Calculated properties

When the reaction phenol → OPh* + H* (by O-H scission) on amorphous Al2O3 surface with an OH density of 7.2 nm⁻² (1.11 nm² cell) is calculated with r2SCAN+rVV10 (remark: one patch of a glass that a learned potential made; the slab has a lower form), the dTS(H–O) of the bond formed in the reaction is 1.19 Å, the dTS(O–Al) of the bond formed in the reaction is 1.92 Å, the dTS(O–H) of the bond cleaved in the reaction is 1.27 Å and the lower limit of the transition-state imaginary frequency is 801 1/cm.
When the reaction Ru(tmm)(CO)3 → C7H5O3Ru* + H* (by C-H scission; Ru(tmm)(CO)3 = tricarbonyl(trimethylenemethane)ruthenium) on Cu2O(100) with 5.6×10¹⁴ cm⁻² bridging OH (copper native oxide model) (1.43 nm² cell) is calculated with r2SCAN+rVV10, the dTS(H–O) of the bond formed in the reaction is 1.29 Å, the dTS(C–Cu) of the bond formed in the reaction is 1.95 Å, the dTS(C–H) of the bond cleaved in the reaction is 1.36 Å and the lower limit of the transition-state imaginary frequency is 1046 1/cm.